Simulation summary

Task: estimate the PBEsol result for a neutral carbon interstitial defect in ZrBi (space group P4/nmm) (32-atom cell).
Answer: density of states within about 0.4 eV of the Fermi level 0.610 states/eV per atom

Task: estimate the HISS result for Cr₂₃C₆ (space group Fm3̄m).
Answer: density of states within about 0.4 eV of the Fermi level 0.486 states/eV per atom

Task: estimate the LDA result for aluminum-site germanium (site 1 of 2) in RhNiAl₂ (space group P4/mmm) (1 in 12).
Answer: density of states within about 0.4 eV of the Fermi level 0.495 states/eV per atom

Task: estimate the r2SCAN result for TiCo2Se3 (space group P21/m).
Answer: density of states within about 0.4 eV of the Fermi level 0.397 states/eV per atom, spin polarisation near the Fermi level -69.44 % and largest spin moment on one atom 1.859 μB

Task: estimate the LDA result for In substituting for Sn (site 6 of 7) in Sn7Ge2Si5 (space group Imm2) (1 in 14).
Answer: density of states within about 0.4 eV of the Fermi level 0.140 states/eV per atom

Q: What does GAM give for titanium-site gallium (12-fold site) in Ti₅Te₄ (space group I4/m) (1 in 15)?
A: The density of states within about 0.4 eV of the Fermi level is 0.770 states/eV per atom.

Q: What does r2SCAN give for Ni substituting for Cu (site 3 of 3) in Cu5Si2S7 (space group P1) (1 in 10)?
A: The density of states within about 0.4 eV of the Fermi level is 0.383 states/eV per atom, the spin polarisation near the Fermi level is -8.27 %, the net spin moment of the cell is 2.162 μB and the largest spin moment on one atom is 1.254 μB.

Q: What does r²SCAN+SOC give for TaMoN (space group P4/nmm)?
A: The density of states within about 0.4 eV of the Fermi level is 0.257 states/eV per atom.